Calculated properties

## I-42d CdSnAs2(100) on P-4m2 AlInAs2(001) [zincblende (100)], fit 4
r2SCAN+rVV10 results
remark: not checked against measurements
E_v(CdSnAs₂) - E_v(AlInAs₂): 0.16 eV
E_c(CdSnAs₂) - E_c(AlInAs₂): -0.97 eV

## P4/mmm TiAlN2(001) [rock salt (100)] on F-43m ZnSe(110)
r2SCAN+rVV10 results
shortest interatomic distance across the interface: 2.63 Å
interfacial dipole energy: -2.25 eV

## CoIn₂/4H-SiC (0001)
r2SCAN with HSE06 band edges results
remark: this method failed its lab check
n-type SBH: 1.12 eV
p-type SBH: 2.01 eV

## Os/InGaP₂ (110)
r²SCAN results
interfacial energy: 1.69 J/m^2

## CuZn (110) on top of Hf-terminated SrHfO₃ (010)
r2SCAN+rVV10 results
remark: this method failed a lab check: a work of adhesion's change between two substrates
separation work: 1.00 J/m^2
work of adhesion (lesser of the work of separation and twice the metal surface energy): 1.00 J/m^2
contact angle (CA): 112 °

## 1L-WSe₂/La₀.₉Ti₀.₁O₁.₅₅ interface
dielectric-dependent PBE0 results
remark: a learned potential made the glass; this method failed its lab check
computed insulator band gap: 5.115 eV

## Imm2 SrSi6N8(010) on Fddd RuAl2(001)
r2SCAN+rVV10 results
ideal work of separation (W_sep): 2.25 J/m^2
shortest interatomic distance across the interface: 1.90 Å
interfacial dipole energy: 0.82 eV

## As substituting for Ge or Si at the NiSi₀.₅Ge₀.₅(101̄)/Si₀.₅Ge₀.₅(111) interface, 1.88×10¹⁴/cm²
r²SCAN results
remark: an idealized interface; this method failed its lab check
energy of segregation to the interface from within Si₀.₅Ge₀.₅: -1.11 eV
energy of segregation to the interface from within NiSi₀.₅Ge₀.₅: -0.63 eV
ΔE for solute transfer (bulk Si₀.₅Ge₀.₅ → bulk NiSi₀.₅Ge₀.₅): -0.48 eV
electron Schottky barrier height shift, doped minus undoped: 0.04 eV